Computed values

- monoclinic ZrO2 (space group P21/c), Mg on Zr's site next to a vacancy of O, charge -1, spin 1/2, on the O site with 3 Zr at a mean 2.09 Å, about C1 symmetry, nucleus: Zr with 6 O at 2.05 to 2.26 Å, 3.43 Å from the atom with the most spin: PBEsol on HSE06 geometries (remark: not checked against measurements) quadrupole coupling eQVzz/h of ⁹¹Zr -44.0 MHz